Calculated properties

HgZnSeTe in P1, neutral Se vacancy (next to 2 Hg and 2 Zn), 32-atom cell, from the pure elements by mBEEF (remark: doubtful: it includes the strain energy of another functional's geometry) → E_form 2.02 eV
BiSc₂SbO₈ in Cmmm, #65 by HISS → theoretical energy band gap 3.19 eV
Sn₄Ni₂Pd in R3̄m, #166, neutral Sn vacancy defect (10-fold site), 28-atom cell by HSE → DOS near EF (about ±0.4 eV) 0.318 states/eV per atom
HNiOF in R3m, Bi substituting for Ni, 1 in 7 by r²SCAN → ΔE_sub 2.44 eV
2H-NbS₂, Sc replacing Nb, 25% Sc by r2SCAN+D3(BJ) → DOS near EF (about ±0.4 eV) 0.671 states/eV per atom
BiAu, film with its surfaces parallel to the (101̄0) planes, about 12 Å thick, with Pb for the outermost Bi by LDA → theoretical energy band gap 0.00 eV
L12 Ir₃Nb, Pb replacing Ir, 1 in 24 by r²SCAN → unit cell dimension a 3.923 Å, average of the 12 shortest interatomic distances from the doping site 2.855 Å, ΔV_atom/V_atom 1.813 %
Sn2TiO4 in P42/mbc, As substituting for Sn, 1 in 8 by r²SCAN → unit cell dimension c 5.874 Å, average of the 3 shortest interatomic distances from the doping site 1.807 Å, ΔV_atom/V_atom -1.449 %
(001)-oriented TaTiGe surface in I4/mmm, #139, 7.1 Å film by GGA-PBEsol → work function φ 3.75 eV
Sn₂NiFeNb₂ in I4̄2d, #122 by MACE-MPA-0 (machine-learned potential) → Hill shear modulus 77.20 GPa, E_VRH 202.3 GPa, C11 287.4 GPa, C12 120.3 GPa, C13 121.6 GPa, C33 298.9 GPa
In₈N₅P₃ in Pm, #6 by r²SCAN → unit cell dimension a 6.517 Å, b 3.761 Å, unit cell dimension c 12.39 Å
Ba2PdPH in P21/m by r²SCAN → atomic volume 25.6 Å³/atom
SnPbS₂ in R3̄m, #166, neutral S-on-Sn antisite defect, 32-atom cell by r²SCAN → mean radial displacement of the defect's first coordination shell (positive outward) 0.345 Å, largest host-atom relaxation distance 0.608 Å
MnFe2Ni3 in C2/m, (100) surface, 7.4 Å film by LDA (remark: doubtful: it includes the strain energy of another functional's geometry) → surface formation energy 3.06 J m-2
SnSi₄CGe₄ in I4̄m2, #119 by GFN1-xTB (tight binding) → DOS near EF (about ±0.4 eV) 0.112 states/eV per atom
(010)-oriented W₆NbTa surface in Imm2, #44, 4.5 Å film by SevenNet-l3i5 (machine-learned potential) → surface formation energy 3.21 J m-2
Al₂GaSb₃ in P2, #3, neutral Ga vacancy defect, 24-atom cell by HSE → theoretical largest eigenvalue gap in the neighborhood of the Fermi level 0.764 eV, theoretical E_gap (HOMO-LUMO) 0.000 eV
(010)-oriented VCsSSe₂ surface in P1̄, #2, 13.1 Å film by r2SCAN+rVV10 → E_vac − E_CBM 2.87 eV
PbZr₂O₂ in I4/mmm, #139, Hf replacing Zr, 25% Hf by MS0 → DOS near EF (about ±0.4 eV) 0.411 states/eV per atom
Mg2AuAg, (110) film, about 9 Å thick, with Pd for the outermost Ag by rev-vdW-DF2 (remark: doubtful) → DOS near EF (about ±0.2 eV) 0.384 states/eV per atom
In6N5As in P3m1, neutral N vacancy (site 3 of 5), 36-atom cell, from the pure elements by r²SCAN → E_form 1.97 eV
Sn₄Ir₄In₂Ca in I4̄2m, #121 by MGGAC → DOS near EF (about ±0.4 eV) 0.211 states/eV per atom
(100)-oriented CrCa₂N₃ surface in P1̄, #2, 4.7 Å film by GGA-PBEsol → valence band maximum below the vacuum level 2.77 eV
K2Pt in Fm-3m, (311) surface, 11.3 Å film by HISS (remark: doubtful: it includes the strain energy of another functional's geometry) → surface formation energy 0.38 J m-2